Computed values

When BaSnO3 (Pm-3m) is measured, the density is 7.24 g/cm³. r²SCAN gives barium metastannate (BaSnO3) (space group R-3) an energy above hull (E_hull) of 113 meV per atom, an E_coh of 5.11 eV atom⁻¹, a ρ_calc of 6.24 g/cm^3 and a SOC-corrected formation energy of -2.346 eV atom⁻¹.
r2SCAN shifted to the HSE06 gap gives AgScPuS4 (space group Imma) a zero-frequency electronic refractive index of 2.69, a clamped-ion dielectric permittivity ε(∞) of 7.24, a real refractive index (589 nm) of 3.30, a static electronic birefringence of 0.203, a birefringence at 589 nm of 0.748 and a direct-transition absorption onset at α = 1 × 10⁴ cm⁻¹ of 1.59 eV.
r2SCAN+rVV10 predicts that sodium tetrahydroxoborate (NaB(OH)4) (space group P21/c) has an elastic stiffness C11 of 59.1 GPa, an elastic stiffness C12 of 23.9 GPa, an elastic stiffness C13 of 23.6 GPa, an elastic stiffness C22 of 46.7 GPa, an elastic stiffness C23 of 19.5 GPa and an elastic stiffness C33 of 56.3 GPa.
r²SCAN gives Mg31ZnO32 (space group Pm-3m) a bulk modulus B of 168 GPa.
r²SCAN gives Na2Cu2NpSe4 (space group C2/m) a NN Cu–Se separation of 2.44 Å, a NN Np–Se separation of 2.83 Å and a NN Na–Se separation of 3.01 Å.
r²SCAN gives RhPd2Pt (space group P4/mmm) a CIELAB lightness L* of 89, a CIELAB red-green coordinate a* of 0.00, a color parameter b* of 3 and a C* of 3.
r²SCAN gives CaLa5Mg6 (space group Cmmm) a number of 5d electrons per lanthanum atom in filled states of 2.8, an occupied La 5d band center relative to the Fermi level of -1.09 eV, a number of 4f electrons per lanthanum atom in filled states of 0.1 and an occupied La 4f band center relative to the Fermi level of -0.59 eV.
r²SCAN gives V4Co2N (space group Fd-3m) an average Bader volume of V of 10.1 Å3, an average Bader volume of Co of 14.0 Å3 and an average Bader volume of N of 9.8 Å3.
r²SCAN predicts that Fe2RhPt (space group P4/mmm) has a plasma frequency ω_p of 4.33 eV, an rms electron group velocity at E_F of 4.37 ×10⁵ m/s, a bulk resistivity × electron mean free path of 12.0 ×10⁻¹⁶ Ω m², a plasma frequency along the direction where it is lowest of 3.31 eV, a Drude plasma energy (maximum over directions) of 5.87 eV and a ρ_0λ along the best axis of 6.68 ×10⁻¹⁶ Ω m².
r²SCAN gives CaYMg2Au4 (space group P4/mmm) an EFG V_zz (Ca) of 0.20 ×10²¹ V/m², a η_Q(Ca) of 0.00, a size of the Ca NMR quadrupolar coupling C_Q of 0.198 MHz, a highest NQR transition frequency for Ca of 0.042 MHz, an EFG V_zz (Y) of -0.80 ×10²¹ V/m² and a η_Q(Y) of 0.00.
r2SCAN+rVV10 predicts that Zr4TiTe8 (space group R-3m) has a magnitude of the spin contribution to the titanium magnetic moment in the presence of SOC of 1.24 μ_B.
r²SCAN gives Mg8PdCu2 (space group Immm) an optical dielectric constant (real part, 633 nm) of -8.1 and an absorptive part ε_2 of the complex permittivity for 633 nm light of 23.